- F4 K1 Mn1 Rb1 (I4mm, tetragonal): PBE electron effective mass 0.51 m₀
- Ag1 F5 Li4 (C2/m, monoclinic), -0.75% biaxial strain in the (001) plane: PBE electron effective mass 1.03 m₀
- Al4 Ga1 O12 Y3 (R3, rhombohedral): PBEsol electron effective mass 0.50 m₀
- ordered InSe₀.₂₅S₀.₇₅ (P3̄m1, trigonal), +2% biaxial strain in the (0001) plane, other dimensions held: r²SCAN+D3(BJ) electron effective mass 0.15 m₀